{"formula": "Sr-doped monoclinic Hf0.75Zr0.25O2 (P21/c) with Sr on 6.25% of cation sites and charge-compensating vacancies on 3.12% of O sites", "case": "fully relaxed Hf23Zr7Sr2O62 supercell, one special quasi-random structure", "xc": "HSE06 on r2SCAN+rVV10 geometries", "remark": "not checked against measurements", "energy of the highest filled state with respect to the polar Pca2_1 phase's, with the anions as the alignment reference [eV]": 0.02, "E_CBM − E_CBM(polar Pca21 phase), aligned at the anions [eV]": 0.20}
{"formula": "Pr-doped monoclinic HfO2 (P21/c) with Pr on 12.5% of cation sites and charge-compensating vacancies on 3.12% of O sites", "case": "fully relaxed Hf28Pr4O62 supercell, one special quasi-random structure", "xc": "HSE06 on r2SCAN+rVV10 geometries", "remark": "not checked against measurements; the polar phase is strongly distorted; 4f levels left out", "energy of the highest filled state with respect to the polar Pca2_1 phase's, with the anions as the alignment reference [eV]": -0.08, "E_CBM − E_CBM(polar Pca21 phase), aligned at the anions [eV]": -0.35}
{"formula": "ZrO2 with the monoclinic P21/c structure and dual cation substitution by La (6.25%) and W (3.12%)", "case": "fully relaxed Zr29La2WO64 supercell, one special quasi-random structure", "xc": "HSE06 on r2SCAN+rVV10 geometries", "remark": "not checked against measurements", "energy of the highest filled state with respect to the polar Pca2_1 phase's, with the anions as the alignment reference [eV]": -0.02, "E_CBM − E_CBM(polar Pca21 phase), aligned at the anions [eV]": -0.06}
{"formula": "HfO2 with the monoclinic P21/c structure and dual cation substitution by Sc (12.5%) and W (6.25%)", "case": "fully relaxed Hf26Sc4W2O64 supercell, one special quasi-random structure", "xc": "HSE06 on r2SCAN+rVV10 geometries", "remark": "not checked against measurements", "energy of the highest filled state with respect to the polar Pca2_1 phase's, with the anions as the alignment reference [eV]": 0.05, "E_CBM − E_CBM(polar Pca21 phase), aligned at the anions [eV]": 0.10}
{"formula": "cation–anion co-doped tetragonal HfO2 (P42/nmc) with Gd on 6.25% of cation sites and F on 3.12% of anion sites", "case": "fully relaxed Hf30Gd2O62F2 supercell, one special quasi-random structure", "xc": "HSE06 on r2SCAN+rVV10 geometries", "remark": "not checked against measurements; 4f levels left out", "energy of the highest filled state with respect to the polar Pca2_1 phase's, with the anions as the alignment reference [eV]": -0.08, "E_CBM − E_CBM(polar Pca21 phase), aligned at the anions [eV]": 0.01}
{"formula": "tetragonal (P42/nmc) ZrO2 with Mg on 6.25% of the cation sites and Nb on 12.5% of the cation sites", "case": "stress-free, one quasi-random Zr26Nb4Mg2O64 cell", "xc": "HSE06 on r2SCAN+rVV10 geometries", "remark": "not checked against measurements", "energy of the highest filled state with respect to the polar Pca2_1 phase's, with the anions as the alignment reference [eV]": -0.20, "E_CBM − E_CBM(polar Pca21 phase), aligned at the anions [eV]": -0.14}
{"formula": "anion-site S-doped P21/c monoclinic Hf0.5Zr0.5O2 at 1.56% of anion sites", "case": "fully relaxed Hf16Zr16O63S supercell, one special quasi-random structure", "xc": "HSE06 on r2SCAN+rVV10 geometries", "remark": "not checked against measurements", "energy of the highest filled state with respect to the polar Pca2_1 phase's, with the anions as the alignment reference [eV]": -0.02, "E_CBM − E_CBM(polar Pca21 phase), aligned at the anions [eV]": -0.20}
{"formula": "aluminum and tungsten co-doped o-HfO2 (Pbcn), dopant contents 6.25% Al and 3.12% W of cation sites", "case": "fully relaxed Hf29Al2WO64 supercell, one special quasi-random structure", "xc": "HSE06 on r2SCAN+rVV10 geometries", "remark": "not checked against measurements", "energy of the highest filled state with respect to the polar Pca2_1 phase's, with the anions as the alignment reference [eV]": -0.27, "E_CBM − E_CBM(polar Pca21 phase), aligned at the anions [eV]": 0.05}
{"formula": "anion-site S-doped P21/c monoclinic HfO2 at 3.12% of anion sites", "case": "Hf32O62S2 periodic cell, no epitaxial constraint, relaxed lattice", "xc": "HSE06 on r2SCAN+rVV10 geometries", "remark": "not checked against measurements", "energy of the highest filled state with respect to the polar Pca2_1 phase's, with the anions as the alignment reference [eV]": -0.05, "E_CBM − E_CBM(polar Pca21 phase), aligned at the anions [eV]": -0.10}
{"formula": "orthorhombic antipolar HfO2 (space group No. 61, Pbca) containing strontium on 3.12% and molybdenum on 3.12% of its cation sites", "case": "fully relaxed Hf30SrMoO64 supercell, one special quasi-random structure", "xc": "HSE06 on r2SCAN+rVV10 geometries", "remark": "not checked against measurements", "energy of the highest filled state with respect to the polar Pca2_1 phase's, with the anions as the alignment reference [eV]": -0.01, "E_CBM − E_CBM(polar Pca21 phase), aligned at the anions [eV]": -0.03}